S-vacancy–2F complex near the interface of an amorphous HfO2 overlayer on monolayer MoS2, 1L-MoS2 side of interface 1, defect-interface separation 1.5 Å; HSE06+D3(BJ) (remark: one site in one model; not checked against measurements); binding energy (positive if bound) relative to 2 separate atoms of interstitial F 0.3 Å into the monolayer MoS2 (Fermi level at mid-gap of monolayer MoS2): 0.95 eV; binding energy (positive if bound) relative to 2 separate atoms of interstitial F 0.3 Å into the monolayer MoS2 (Fermi level at the CBM of monolayer MoS2): -1.29 eV